Computed values

* Lu2Zn4HfO4S5 [I-4m2], (103) surface: r2SCAN E_surf 0.84 J/m^2
* GeSi4C5 [P63mc], (11-20) surface: r2SCAN+rVV10 E_surf 2.93 J/m^2
* CoAlO3 [Pna21], (100) surface, no spin: r2SCAN (remark: may be polar) E_surf 2.72 J/m^2
* LaAgTa2O7 [P4122], (001) surface: r2SCAN E_surf 1.34 J/m^2
* spinel CdSc2Se4, (100) surface: r2SCAN+rVV10 E_surf 0.70 J/m^2
* Li7Ag32AuF40 [P1], (010) surface: r2SCAN E_surf 0.47 J/m^2
* Na2LiBa4AgTe4F4 [P222], (111) surface: r2SCAN+rVV10 E_surf 0.58 J/m^2
* RuO2 [Pa-3], (221) surface: r2SCAN E_surf 1.71 J/m^2
* Mo2Tc2C3 [P63/mmc], (20-27) surface: PBEsol E_surf 3.61 J/m^2
* Ba2Ca3O(O2)4 [C2], (40-3) surface: r2SCAN E_surf 0.58 J/m^2
* MgSc2Zr2N5 [I4/mmm], (112) surface: PBEsol E_surf 1.74 J/m^2
* Fe4Co3Ir [Im-3m], (211) surface: r2SCAN E_surf 2.71 J/m^2